{"formula": "Ti5NbCo6", "sg": "Immm", "xc": "DFT (PBEsol)", "N(E) within ~0.4 eV of E_F [states/eV per atom]": 0.922, "Hill shear modulus [GPa]": 56.34, "VRH Young's modulus [GPa]": 154.5, "Hill-averaged Poisson ratio": 0.371, "longitudinal wave speed c_L in a polycrystal [km/s]": 6.069, "polycrystalline transverse sound velocity [km/s]": 2.745}
{"formula": "In2Rh8TiHf5", "sg": "P2/m", "case": "-2.4% biaxial strain in the (100) plane", "xc": "DFT (r2SCAN)", "N(E) within ~0.4 eV of E_F [states/eV per atom]": 0.624, "strain energy [meV atom⁻¹]": 14.34, "mean in-plane normal stress in the tension-positive convention [GPa]": -5.156}
{"formula": "In5AlN5As", "sg": "P-6m2", "xc": "r2SCAN+rVV10", "N(E) within ~0.4 eV of E_F [states/eV per atom]": 0.132}
{"formula": "In2Y4O", "sg": "P21/m", "case": "+2% biaxial strain in the (001) plane", "xc": "SOGGA11", "N(E) within ~0.4 eV of E_F [states/eV per atom]": 0.582}
{"formula": "Y3P2Bi", "sg": "P-3m1", "case": "on the lattice of Y3As2Bi", "xc": "hybrid DFT (HSE06)", "N(E) within ~0.4 eV of E_F [states/eV per atom]": 0.149}
{"formula": "Pt3Nb2S4Se6", "sg": "P3m1", "case": "on the lattice of V2Pt3S4Se6", "xc": "HSE06+D3(BJ)", "N(E) within ~0.4 eV of E_F [states/eV per atom]": 0.261}
{"formula": "Nb4CoPtAl6", "sg": "P-3m1", "xc": "MN15-L", "N(E) within ~0.4 eV of E_F [states/eV per atom]": 0.553}
{"formula": "CuCa2PbSi2O8", "sg": "P-3m1", "xc": "DFT (PBEsol)", "N(E) within ~0.4 eV of E_F [states/eV per atom]": 0.182, "electron spin polarization in an energy window around E_F [%]": -96.16, "largest local spin magnetic moment μ_spin [μ_B]": 0.689}
{"formula": "NbWSeTe3", "sg": "P3m1", "xc": "DFT (r2SCAN)", "N(E) within ~0.4 eV of E_F [states/eV per atom]": 0.462}
{"formula": "L21 AlRu2Nb", "xc": "DFT (r2SCAN)", "N(E) within ~0.4 eV of E_F [states/eV per atom]": 0.074}
{"formula": "Nb3TaAs4Se4", "sg": "C2", "case": "at 2.5 GPa", "xc": "DFT (PBEsol)", "N(E) within ~0.4 eV of E_F [states/eV per atom]": 0.635}
{"formula": "YSr2O3", "sg": "P-3m1", "case": "P-3m1 order with 33% unlike pairs", "xc": "hybrid DFT (HSE06)", "N(E) within ~0.4 eV of E_F [states/eV per atom]": 0.206}
{"formula": "Ti3TaSe8", "sg": "P-3m1", "xc": "hybrid DFT (HSE06)", "N(E) within ~0.4 eV of E_F [states/eV per atom]": 0.257}
{"formula": "Co4Ta3Ge4", "sg": "Immm", "xc": "DFT-LDA", "N(E) within ~0.4 eV of E_F [states/eV per atom]": 0.606}
{"formula": "La6Sn3O2", "sg": "I4/mmm", "xc": "TASK", "N(E) within ~0.4 eV of E_F [states/eV per atom]": 0.397}
{"formula": "Y4Si5Ge3", "sg": "C2", "case": "on the lattice of Y4Sn3Si5", "xc": "hybrid DFT (HSE06)", "N(E) within ~0.4 eV of E_F [states/eV per atom]": 0.352}
{"formula": "Pd5Mn3", "sg": "P4/mmm", "case": "spins ferromagnetic", "experiment": "Pd5Mn3 (orthorhombic, Cmmm): ordered moment = 3.4 μB (powder, for Mn, other of two inequivalent Mn sites, neutron diffraction)", "xc": "BEEF-vdW", "N(E) within ~0.4 eV of E_F [states/eV per atom]": 0.487, "electron spin polarization in an energy window around E_F [%]": -22.95, "largest local spin magnetic moment μ_spin [μ_B]": 3.966}
{"formula": "Ni3Au6Sn2Bi", "sg": "P3m1", "xc": "hybrid DFT (HSE06)", "N(E) within ~0.4 eV of E_F [states/eV per atom]": 0.366}
{"formula": "CuBi2S4", "sg": "C2/m", "xc": "DFT (r2SCAN)", "N(E) within ~0.4 eV of E_F [states/eV per atom]": 0.436}
{"formula": "ZrB12", "sg": "Fm-3m", "case": "-1.2% biaxial strain in the (111) plane", "xc": "r2SCAN+rVV10", "N(E) within ~0.4 eV of E_F [states/eV per atom]": 0.094}
{"formula": "Fe13Ge3", "sg": "Pm-3m", "case": "+1.5% uniaxial strain along [110], other dimensions held", "xc": "DFT (r2SCAN)", "N(E) within ~0.4 eV of E_F [states/eV per atom]": 0.634, "electron spin polarization in an energy window around E_F [%]": -44.65, "largest local spin magnetic moment μ_spin [μ_B]": 2.894, "strain energy [meV atom⁻¹]": 2.021, "stress along the uniaxial loading direction (positive for tension) [GPa]": 3.830}
{"formula": "PtRu5CoTa5", "sg": "Imm2", "xc": "r2SCAN+SOC", "N(E) within ~0.4 eV of E_F [states/eV per atom]": 0.705}
{"formula": "Mo7W5", "sg": "P2/m", "case": "-1% biaxial strain in the (001) plane", "xc": "r2SCAN-L", "remark": "doubtful", "N(E) within ~0.4 eV of E_F [states/eV per atom]": 0.542}
{"formula": "MnPtCo2", "sg": "Pmmm", "xc": "hybrid DFT (HSE06)", "N(E) within ~0.4 eV of E_F [states/eV per atom]": 0.400, "largest local spin magnetic moment μ_spin [μ_B]": 3.881}